formula & case & method & remark & minimum bond distance r$_{min}$(Ta–N) [Å] & distance from Ta to its farthest bonded N neighbor [Å] & surface–adsorbate Ta–N bond length [Å] \\
\hline
bare cubic TaN(100), distorted & surface Ta atom (bonded to 4 N, and to N of the adsorbate; 0.6 Å below the adsorbate-free surface's top heavy atom) beside reacted trisilylamine (split into SiH2 (on N and Ta), 3 × H (on Ta) and H4NSi2 (on N and Ta)), coverage 0.65 per nm² & r²SCAN+rVV10 & the thin slab distorts; the surface is metastable, as it has a lower form; other products may be lower & 2.15 & 2.43 & 2.13 \\